Simulation summary

When a Pca2_1 HfO$_{2}$ (001) slab in vacuum (6 cation layers) (polar axis c, 1×2 cell, with 2 × (OH⁻ added on the positive face and H⁺ added on the negative face), doped with 2 Sc for Hf and 1 O vacancy per 52 Å² cell, dopants in the middle layers) is calculated with r2SCAN+rVV10 (remark: not checked against measurements), the dopant-induced mean bond-vector change of cation layer 1 (layers counted from the polarization's positive face) is 0.02 angstrom, the dopant-induced mean bond-vector change of cation layer 2 (layers counted from the polarization's positive face) is 0.04 angstrom, the dopant-induced mean bond-vector change of cation layer 3 (layers counted from the polarization's positive face) is 0.16 angstrom, the dopant-induced mean bond-vector change of cation layer 4 (layers counted from the polarization's positive face) is 0.30 angstrom, the dopant-induced mean bond-vector change of cation layer 5 (layers counted from the polarization's positive face) is 0.51 angstrom and the dopant-induced mean bond-vector change of cation layer 6 (layers counted from the polarization's positive face) is 0.48 angstrom.
When a free-standing β-Ga$_{2}$O$_{3}$ (100) slab (C2/m phase) with 6 cation layers (indexed on a 12.2 × 3.0 × 5.8 Å cell, 2×1 cell, bare, doped with 1 Mg for Ga and 1 interstitial H per 35 Å² cell, dopants in the middle layers) is calculated with r2SCAN+rVV10 (remark: not checked against measurements), the mean doping-induced bond-vector change in cation layer 1 from the surface, averaged over both faces is 0.01 angstrom, the mean doping-induced bond-vector change in cation layer 2 from the surface, averaged over both faces is 0.03 angstrom and the mean doping-induced bond-vector change in cation layer 3 from the surface, averaged over both faces is 0.09 angstrom.
When an unsupported (0001) nanosheet of 7 cation layers taken from the wurtzite polymorph of AlN (P6_3mc) (2×2 cell, with 3 × (OH⁻ added on the positive face and H⁺ added on the negative face), doped with 1 La for Al per 33 Å² cell, dopants in the outermost cation layer at the polarization's negative face) is calculated with r2SCAN+rVV10 (remark: not checked against measurements; includes a lasting rearrangement of the host), the dopant-induced mean bond-vector change of cation layer 1 (layers counted from the polarization's positive face) is 0.00 angstrom, the dopant-induced mean bond-vector change of cation layer 2 (layers counted from the polarization's positive face) is 0.00 angstrom, the dopant-induced mean bond-vector change of cation layer 3 (layers counted from the polarization's positive face) is 0.00 angstrom, the dopant-induced mean bond-vector change of cation layer 4 (layers counted from the polarization's positive face) is 0.00 angstrom, the dopant-induced mean bond-vector change of cation layer 5 (layers counted from the polarization's positive face) is 0.01 angstrom and the dopant-induced mean bond-vector change of cation layer 6 (layers counted from the polarization's positive face) is 0.04 angstrom.
When an unsupported (001) nanosheet comprising 6 cationic layers of m-ZrO$_{2}$ (P21/c) (2×1 cell, bare, doped with 2 Ga for Zr and 1 O vacancy per 54 Å² cell, dopants in the second cation layer) is calculated with r2SCAN+rVV10 (remark: not checked against measurements; the doped film is only metastable), the mean change on doping in the bond vectors of cation layer 1, counted from the face near the dopants is 0.31 angstrom, the mean change on doping in the bond vectors of cation layer 2, counted from the face near the dopants is 0.65 angstrom, the mean change on doping in the bond vectors of cation layer 3, counted from the face near the dopants is 0.33 angstrom, the mean change on doping in the bond vectors of cation layer 4, counted from the face near the dopants is 0.08 angstrom, the mean change on doping in the bond vectors of cation layer 5, counted from the face near the dopants is 0.04 angstrom and the mean change on doping in the bond vectors of cation layer 6, counted from the face near the dopants is 0.03 angstrom.